Simulation summary

PBEsol ΔSCF on r2SCAN geometries run on monoclinic ZrO2 in P21/c, Cl on O's site next to a vacancy of Zr, charge -3, on the O site with 3 Zr at 2.05 to 2.16 Å, atom: Cl with 2 Zr at 2.50 to 2.59 Å and 9 O at 2.74 to 3.15 Å, part of the defect (remark: such values missed their lab check, which had only other elements) finished: Cl 2p BE shift referenced to the chlorine-on-oxygen defect with charge +1 = -1.66 eV